First-principles data

1. ferroelectric orthorhombic hafnium oxide, Nb substitutional on Hf (Nb_Hf), 12.5% Nb-doped: DFT-PBEsol net spin magnetic moment per cell 1 Bohr magnetons, largest local spin magnetic moment μ_spin 0.687 Bohr magnetons